According to r2SCAN on r2SCAN+rVV10 geometries, a Ti atom (in Cl2HOTi; bonded to O and 2 Cl, and to 2 O of the surface) of the adsorbed product of the step O-TiCl3* + H2O → O-TiCl2(OH)* + HCl (earlier: TiCl4 binds at O-H and loses Cl as HCl) on InGaZnO$_{4}$ (amorphous, 6.9 surface OH per nm²) (surface concentration Γ = 0.86 nm⁻²) (remark: one small patch, and a learned potential made the glass; the surface is metastable, as it has a lower form; the product may have lower forms; less sure, as electrons probably drifted into a level that the hole pulls down) has a q$_{Bader}$(Ti) with the core hole (hole charge included) of 1.94 e and a core-hole-induced increase in the adsorbate's Bader electron count (overestimates CT) of 0.64.